Calculated properties

Zr2PbBaO6 (Cm, #8)
functional: LDA+U
theoretical largest gap near EF: 3.252 eV
theoretical energy gap between occupied and unoccupied states: 3.252 eV

Zr6V5BiC2 (R3m), middle pair
functional: TM
remark: doubtful: the cells may differ in a second way, such as a distortion that only some of them made, so their differences needn't come from the stated change
DOS within ~0.4 eV of EF: 1.103 states/eV per atom

InPt2Sc(110) (P4/mmm, #123), 21.9-Å-thick slab
functional: SCAN+rVV10
theoretical E_gap: 0.00 eV

Nb4SiC2P (P-6m2), Ge substituting for Si, 1 in 4
functional: PBEsol
energy of substitution: 0.06 eV

NbRh5In4 (P4/mmm)
functional: WC
DOS within ~0.2 eV of EF: 0.566 states/eV per atom

RuPdCaGe2 (I-4m2, #119), copper substituting for palladium (CuPd), sublattice concentration 1/5
functional: r2SCAN
a: 4.126 Å
unit cell dimension c: 10.59 Å
average of the 4 shortest interatomic distances from the doping site: 2.431 Å
ΔV_atom/V_atom: -0.676 %

Ag4Pd5(100) (I4/mmm, #139), 8.4-Å-thick slab
functional: PBEsol
WF: 4.71 eV

Zn2In2S5 (R3m), Ag substituting for Zn (site 1 of 2), 1 in 8
functional: rVV10
remark: doubtful: the moment doesn't fit the electron count, so bands are partly filled on this k-mesh
theoretical largest gap near EF: 0.391 eV
theoretical energy gap between occupied and unoccupied states: 0.000 eV
expt.: undoped Zn2In2S5 (IIIa, R3m): band gap = 2.65 eV (77 K, direct, E perpendicular to c, reflection)

V2RuBaO8(10-10) (P-3m1, #164), 9.5-Å-thick slab
functional: r²SCAN+D3(BJ)-ATM
WF: 4.64 eV

CaIr2GaSi, (100) film, about 8 Å thick (on the ordered crystal's own axes)
functional: HSE06
theoretical E_gap: 0.00 eV

Nb3ZrMg4N8 (R-3m, #166)
functional: PBEsol
DOS within ~0.4 eV of EF: 0.276 states/eV per atom

BiYK2S4 (P2/m, #10), neutral yttrium-on-potassium antisite defect (YK) (site 2 of 2), 32-atom simulation cell
functional: r2SCAN
remark: doubtful
total spin magnetic moment of the cell: 0.162 μ_B
largest local magnetic moment (spin contribution): 0.033 μ_B

Ni3Pu (R-3m, #166)
functional: PBEsol
a: 4.856 Å
unit cell dimension c: 23.90 Å
expt.: a = 5, c = 24.35 Å (Ni3Pu type)

CoRu4Mo(11-20) (P-6m2, #187), 6.7-Å-thick slab
functional: PBEsol
WF: 4.44 eV

ZnAuPd2, (110)-oriented film, approximately 9 Å thick, with Mg on the outermost Au sites
functional: HSE06
DOS within ~0.2 eV of EF: 0.293 states/eV per atom

Ca2MnSnSe4 (P2/m)
functional: PBEsol+DMFT
largest screened d-shell local moment in the paramagnetic phase: 4.862 μ_B
largest instantaneous d-shell magnetic moment: 4.876 μ_B

BiAlMg2O6 (R3, #146), neutral vacancy on the magnesium sublattice (VMg) (site 2 of 2), pure-element reservoirs, 40-atom supercell
functional: PBEsol+D3(BJ)
remark: doubtful: it includes the strain energy of another functional's geometry
E_f: 9.25 eV

ordered InP0.25As0.75(10-10) (R-3m, #166), 5.7-Å-thick slab
functional: HSE06
WF: 4.62 eV

Mg2NiBr6 (C2/m), sheet, 2 layers
functional: r²SCAN+rVV10
total magnetic moment per atom: 0.22 μ_B/atom

PtSnTa2Se8 (P3m1), neutral Ta vacancy (site 2 of 2), 36-atom cell
functional: HSE06+D3(BJ)
DOS within ~0.4 eV of EF: 0.228 states/eV per atom

SnNb3S6 (P6322, #182), neutral niobium self-interstitial (Nb_i), pure-element reservoirs, 40-atom supercell
functional: mBEEF
remark: doubtful: it includes the strain energy of another functional's geometry
E_f: 1.52 eV

MgCu2V2O8 (C2/m)
functional: LDA
remark: not the ground state
DOS within ~0.4 eV of EF: 0.381 states/eV per atom
largest local magnetic moment (spin contribution): 0.000 μ_B

Ra2TeH2(101) (I4/mmm, #139), 8.5-Å-thick slab
functional: HSEsol
theoretical minimum direct energy gap: 2.463 eV

SrSbAsO6 (P312, #149)
functional: PBEsol
heat of formation: -1.89 eV atom⁻¹